First-principles data

| Crystal | Space group | Functional | Calculated electronic band gap [eV] |
|---|---|---|---|
| Ba5V5O14 | C2/m | HSE | 0.99 |
| Rb₃Ce₃HfS₈ | R3̄m | HSE | 2.69 |
| CsCr₂TiO₈ | C2/m | HSE | 0.20 |
| TiF (titanium monofluoride) | R3̄m | HSE | 0.77 |
| Li₅Ce₃S₈ | R3̄m | HSE | 1.10 |
| LiTl₂MnCl₆ | P3̄m1 | HSE | 0.89 |
| BaSc3(BO3)4 | R32 | r²SCAN | 0.07 |
| MgRhAsO₆ | P3̄1c | HSE | 0.73 |